DFT results

crystal & case & method & remark & result \\
\hline
2×1-reconstructed Si(100) with each dimer atom terminated by one H & reaction Si-H* + MgCp2 → Si-Mg(C5H5)* + CpH (ligand exchange on a hydrogen-ended surface), slab model with a 1.18 nm² lateral cell & HSE06-D3(BJ)//r2SCAN+rVV10 & not checked against measurements & adsorption energy before reaction (negative if bound) -0.62 eV; energy of reaction between isolated reactants and isolated products 0.46 eV; energy of reaction from isolated reactants to adsorbed products, before any product desorbs 0.01 eV; E_des of the gaseous product 0.45 eV \\
OH-functionalized amorphous SiO₂ at 4.1 OH/nm² & etch step (*O)3SiF + HCOOH(g) → (*O)2SiF(OCHO) + *OH (HCOOH breaking the Si-O back bond), Si center, neighbors before reaction F (1.59 Å), O (1.60 Å), O (1.61 Å) and O (1.63 Å), scission of the 1.63 Å bond, 1.45 nm² cell & HSE06-D3(BJ)//r2SCAN+rVV10 with a CCSD(T) cluster correction & not checked against measurements; one patch of a glass that a learned potential made; one site of one small amorphous model; the reference surface relaxed to a lower form; the surface is metastable, as it has a lower form & reactant adsorption energy (negative if bound) -0.81 eV; energy change on forming the product from the separated reactants -0.85 eV \\